DD-PBE0 on HSE06 geometries run on hexagonal BN, defect pair of a N antisite on the B site and H in an interstitial position, at the measured lattice, charge 0, spin 1/2, about Cs symmetry, nucleus: H with 1 N at 1.00 Å, part of the defect, 1.99 Å from the atom with the most spin finished: isotropic hyperfine constant a of the ¹H nucleus = 5.89 MHz, electron–nuclear dipolar coupling A_dip of ¹H (A∥ = A_iso + 2A_dip) = 6.74 MHz, site spin magnetisation (Voronoi-cell integration) = 0.012 electrons